DFT results

InAlP2 (P-4m2), F on P's site, in the growth that favours it most, with chemical potentials relative to the elements of -4.92 eV for F and -0.76 eV for P by r2SCAN with HSE06 band edges (remark: not checked against measurements) => formation energy with Fermi level at valence band top (charge +2) 0.89 eV, formation energy with Fermi level at valence band top (charge +1) 1.80 eV, formation energy with Fermi level at valence band top (charge 0) 2.18 eV, formation energy with Fermi level at valence band top (charge -1) 4.35 eV, formation energy with Fermi level at valence band top (charge -2) 6.54 eV, formation energy with Fermi level in mid gap 2.18 eV
fcc Al symmetric tilt Σ5 (210)/[001] GB with Ti solute, most favorable segregation site, 1 solute per 0.89 nm² by r2SCAN (remark: may depend on the cell's size) => shortest Ti-Al distance from the solute 2.73 Å, Bader charge of the Ti solute 0.91 e, Voronoi volume of the Ti solute 15.7 Å³
transition state for P diffusion into Rh(100), 1.7 P/nm², most stable surface site ↔ most stable subsurface site at 2.15–4.3 Å depth by rev-vdW-DF2 (remark: the saddle leads to a state with a displaced host atom) => height of P above the clean surface's top atoms -0.18 Å, distance from P to the nearest Rh 2.13 Å, Bader charge of P 0.34 e
amorphous WO3, reaction W-O + NH3 → W-NH2 + H-O of one molecule with one W-O bond, at one 1.69 Å bond picked as typical, with the attacked W bonded to 6 O, and the leaving O to 1 W by transition-state theory on r2SCAN+rVV10 (remark: not checked against measurements; a learned potential made the glass; other bonds change too; its cells are open ones, with large voids; the search is unsure in glasses with a metal; includes the molecule's move from another atom, where it may react more easily; the attacked bond doesn't fully break; no tunnelling or back reaction) => log10 of the rate constant in s⁻¹ (once the molecule is beside the bond, 400 °C) -2.8, log10 of the rate constant in s⁻¹ (once the molecule is beside the bond, 900 °C) 3.9
breaking of the Si-Ge bond in a cluster model of SiGe, SiH2(GeH3)-GeH3, on reaction with HF2⁻ in the aqueous phase, no further explicit solvent waters, etchant at 1 M, associative pathway by ωB97M-V/SMD//B3LYP-D4 (remark: this method missed its lab check; the change with temperature is unreliable; with so few waters the barrier may be far off; ωB97M-V's barriers for Ge and SiGe are far above those from measured etch rates) => Gibbs energy barrier at 80 °C (largest rise from the reactants or any minimum reached first) 68.1 kJ/mol, log10 of the Eyring rate per bond in s⁻¹ (80 °C, 1 mol/L of etchant) 2.8
a-In-Zn-O (cation ratio In:Zn = 1:5), Zn atom (with a share of the trapped electrons; neighbours O at 1.91 and 2.03 Å; nearest metal Zn at 2.34 Å; 2.6 Å from the defect) at interstitial H (charge -1; as a hydroxyl; nearest metals Zn at 2.3 Å, Zn at 2.3 Å, Zn at 2.6 Å, In at 2.6 Å and In at 2.6 Å) by LAK ΔSCF on r2SCAN geometries (remark: not checked against measurements; a learned potential made the glass; metals trap two of the electrons, and in HSE06 such forms are almost never as stable as charge +1; without the cell's charged background, about 0.2 eV higher per unit of positive charge) => core-level Zn 2p binding-energy shift (relative to its element's mean in the defect-free film) 0.63 eV
amorphous In-Ga-Zn oxide (In:Ga:Zn = 10:1:1), Zn atom (neighbours O at 1.94, 1.94, 1.96 and 2.17 Å; nearest metal In at 2.97 Å; 2.18 Å from the defect) at an O vacancy (charge +2; the missing O was bonded to 2 In and 2 Zn; nearest metals Zn at 2.2 Å, In at 2.3 Å, In at 2.5 Å, Zn at 2.5 Å and In at 3.4 Å) by r2SCAN (remark: not checked against measurements; a learned potential made the glass; without the cell's charged background, about 0.2 eV higher per unit of positive charge; with the core hole its sign may differ) => initial-state Zn 1s binding-energy shift (relative to its element's mean in the defect-free film) 0.48 eV, initial-state Zn 1s binding-energy shift (relative to the same atom without the defect) 0.43 eV
gaseous Bi(C3H5O)3 (C3H5O has SMILES C=CC[O-]), derived from the crystal (space group P-1, 8 formula units per primitive cell), ordered approximation to a disordered crystal by rev-vdW-DF2 => dipole moment 2.84 D, mean Bi-O bond length 2.101 Å
atomic Ir adsorbed on Al/Ir-terminated IrAl(110) precovered with 6.8 Al(CH3) per nm², cell cross-section 1.02 nm^2 by rev-vdW-DF2 (remark: this method missed its lab check on clean surfaces; the layer rearranges into a higher form than its reference, and a lower one may exist) => formation energy (against Ir(s)) -0.43 eV, change in adsorption energy from the clean surface (positive if weaker) -2.13 eV
intermetallic RuTi (Pm-3m), vacancy-assisted beryllium migration, on the Ru sublattice, in a pair with one Ru vacancy by r2SCAN (remark: a structure wasn't relaxed in its final electronic state) => Bader charge of Be (in the lowest state) 0.12 e, magnetic moment of Be (in the lowest state) 0 μB, relaxation volume (in the lowest state) -5.6 Å³, shortest Be-Ti distance (in the lowest state) 2.63 Å, shortest Be-Ru distance (in the lowest state) 3.01 Å
zirconium (Zr) (P6_3/mmc), Cr_i migration by r2SCAN (remark: not checked against measurements) => solution energy at the highest saddle (against bulk Cr) 2.54 eV
planar-constrained hexagonal h-AlN with 4.17% of the cations replaced by In and 4.17% by Gd, 0 GPa, Al44In2Gd2N48 quasirandom supercell, single configuration by r2SCAN+rVV10 => effective coordination number of N 4.4, mean bond length of N 1.960 Å
adsorbed Ni(CO)4 on the Ni-terminated δ-phase Ni2Si(100) slab (lattice parameters b < a < c) with a preadsorbed I coverage of 4.8 nm⁻², cell cross-section 1.05 nm^2 by rev-vdW-DF2 (remark: this method missed its lab check on clean surfaces; the layer rearranges into a higher form than its reference, and a lower one may exist; it may split as it lands) => adsorption energy (negative if bound) -2.00 eV
Y-doped polar orthorhombic ZrO2 (Pca2₁) with Y on 12.5% of cation sites and charge-compensating vacancies on 3.12% of O sites, (001) film biaxially strained by +2%, one Zr28Y4O62 SQS, P reversal in 32 f.u., lowest path found, path unconstrained by HSE06 on r2SCAN+rVV10 geometries (remark: not checked against measurements; a more distorted form of the stress-free polar phase is lower) => switching barrier 14.5 meV per formula unit
Al(dmap)I adsorbed on Al/Cu-terminated θ-CuAl2(101), dmap: 1-dimethylamino-2-propoxide by rev-vdW-DF2 => shortest bond from adsorbate Al to surface Cu 2.33 Å, shortest bond from adsorbate Al to surface Al 2.88 Å, shortest bond from adsorbate O to surface Al 1.89 Å, longest C-C bond length within the adsorbate 1.54 Å, Al-O bond length within the adsorbate 1.88 Å, C-O bond length within the adsorbate 1.46 Å
cubic yttrium sesquioxide (Ia-3), Mn_i migration, path: the lowest for long-range travel, charge +2 by HSE06 (remark: a rival form or path lies close; the supercell may bias an open shell's anisotropy; not checked against measurements) => lowest principal value of the saddle's elastic dipole less the ground state's orientation average (positive if it expands the crystal) -8.4 eV, middle principal value of the saddle's elastic dipole less the ground state's orientation average (positive if it expands the crystal) 2.1 eV, highest principal value of the saddle's elastic dipole less the ground state's orientation average (positive if it expands the crystal) 4.4 eV